First-principles data

At the PET-MAD-S 1.6 (machine-learned potential) level, Au₄ZnCd₃ in R3̄m, no. 166 (remark: doubtful: it relaxed to a cell whose proportions differ from the given one's by over 8%) shows an energy of mixing from AuCd and AuZn in the R-3m structure of 22.80 meV/atom.